formula, space group, system, method, remark, result
α-AlF3(01-12) at the pentacoordinated surface site, -, "reaction Al(CF3COO)* + F* + CF3COOH(g) → Al(CF3COO)2* + HF(g) at a top Al atom (originally bonded to 5 F), 1.92 nm² surface cell", rev-vdW-DF2//r²SCAN+rVV10, not checked against measurements; a state may be metastable, reaction energy of ligand uptake 0.38 eV
IGZO, "R3m, rhombohedral", "Sb substitutional on Zn, ordered approximant, q = +2 defect with 1 unpaired e⁻", HSE06, its small supercell probably lowers the symmetry, distance between Sb and its 2 nearest O neighbours 1.99 Å; Sb–O stretching force constant for the 2 nearest O neighbors 14.4 eV/Å²; separation between antimony and its 3rd closest neighbouring oxygen atom 2.00 Å; Sb–O bond-stretching force constant k (3rd closest O atom) 13.2 eV/Å²; 4th shortest Sb–O interatomic distance 2.02 Å; bond-stretching force constant k between Sb and its 4th closest O atom 9.1 eV/Å²
amorphous In-Zn-O with In:Zn = 5:1, -, "O atom (bonded to 4 In; 2.78 Å from the defect) at an O vacancy holding two H (charge 0; as two H on metals; the missing O was bonded to 2 In and 1 Zn; nearest metals Zn at 1.9 Å, In at 2.2 Å, In at 2.4 Å, Zn at 3.2 Å and In at 3.4 Å)", r2SCAN, not checked against measurements; a learned potential made the glass; the structure isn't a minimum in HSE06; with the core hole its sign may differ, "O 1s BE shift (initial state only) vs. mean O BE of the defect-free film -0.04 eV; initial-state contribution to the O 1s binding energy shift, referenced to the same atom with no defect present 0.01 eV"
hafnium impurity at the CSL Σ5 (210)[001] symmetric tilt boundary in fcc copper, -, 1 solute atom per 0.86 nm², RPBE, the same calculation in r2SCAN missed its lab check, "E_seg at the most favorable segregation site, relative to a substitutional site in bulk Cu (negative if bound) -0.75 eV"